| crystal | space group | theory | theoretical least direct gap [eV] | density [g/cm³] | energy above competing phases [meV/atom] |
|---|---|---|---|---|---|
| MgCdS₂ | R3̄m, No. 166 | HSE06 | 2.63 | 4.40 | 86 |